First-principles data

We ran TASK on near-interfacial V_O in an amorphous HfO2/In2O3 bilayer, both layers amorphous (distance to interface 1 = 2.4 Å, in a-In2O3, In coordination number 4) (remark: one site in one model; shallow levels aren't counted; a lower structure may be missing) and found that its equilibrium charge state over the entire bandgap of amorphous In2O3 is 2 e.